Simulation summary

According to LDA, Sn₂GeSi₉ in P3m1, no. 156 has an energy of formation of 0.11 eV/atom.
At the WC level, K₂BiRuO₆ in Fm-3m, no. 225 shows a net moment of 0.10 μB/atom.